First-principles data

[DFT (PBEsol)] Sn4Se5 [I4/m]: calculated density = 6.009 g cm⁻³, average nearest-neighbor distance = 2.804 Å, a = 9.097 Å, c = 5.808 Å, mean first-shell distance at the Se site = 2.884 Å
[DFT (PBEsol)] Ca3MgSr2Ba6 [Imm2]: calculated density = 3.291 g cm⁻³, average nearest-neighbor distance = 3.834 Å, a = 6.412 Å, b-axis length = 19.30 Å, c = 9.326 Å, mean separation ⟨d⟩ between strontium and its 8 closest neighbors = 4.076 Å
[r2SCAN meta-GGA] ZnAu2AgBa [I-4m2]: calculated density = 9.868 g cm⁻³, average nearest-neighbor distance = 2.877 Å, a = 4.480 Å, c = 11.81 Å, mean bond length between the Ag site and its 4 nearest neighbours = 2.732 Å
[r2SCAN meta-GGA] AuNa5O2Te [P4/mmm]: calculated density = 4.096 g cm⁻³, average nearest-neighbor distance = 2.328 Å, a = 4.696 Å, c = 8.669 Å, mean bond length between the Na site and its 2 nearest neighbours = 2.349 Å
[r2SCAN meta-GGA] Pb3SiCl2 [C2/m]: calculated density = 6.582 g cm⁻³, average nearest-neighbor distance = 2.894 Å, mean separation ⟨d⟩ between lead and its 6 closest neighbors = 3.133 Å
[r2SCAN meta-GGA] Fe4Ag5 [I4/mmm]: calculated density = 9.210 g cm⁻³, average nearest-neighbor distance = 2.570 Å, a = 8.365 Å, c = 3.931 Å, mean bond length between the Ag site and its 12 nearest neighbours = 2.836 Å
[HSE06 hybrid DFT] CaBa4Te5 [I4/mmm]: calculated density = 4.890 g cm⁻³, average nearest-neighbor distance = 3.377 Å, a = 4.914 Å, c = 34.52 Å, mean bond length between the Ca site and its 6 nearest neighbours = 3.403 Å
[r²SCAN+D3(BJ)] YZnNS [R-3m]: calculated density = 4.778 g cm⁻³, average nearest-neighbor distance = 2.332 Å, a = 3.680 Å, c = 35.61 Å, mean bond length between the N site and its 4 nearest neighbours = 2.176 Å
[r2SCAN meta-GGA] Pb8Si7C [R3m]: calculated density = 6.808 g cm⁻³, average nearest-neighbor distance = 2.545 Å, a = 4.274 Å, c = 86.33 Å, mean first-shell distance at the Pb site = 2.718 Å
[r2SCAN meta-GGA] ZnY2C [P6_3/mmc]: calculated density = 5.046 g cm⁻³, average nearest-neighbor distance = 2.652 Å, a = 3.664 Å, c = 14.45 Å, mean bond length between the Y site and its 3 nearest neighbours = 2.500 Å
[r2SCAN meta-GGA] Mg2AuBaSi [I4mm]: calculated density = 5.576 g cm⁻³, average nearest-neighbor distance = 2.846 Å, a = 4.581 Å, c = 11.67 Å, mean bond length between the Mg site and its 4 nearest neighbours = 2.803 Å
[r2SCAN meta-GGA] InAgSb [P4/nmm]: calculated density = 7.511 g cm⁻³, average nearest-neighbor distance = 2.904 Å, a = 4.779 Å, c = 6.668 Å, mean bond length between the Ag site and its 8 nearest neighbours = 2.914 Å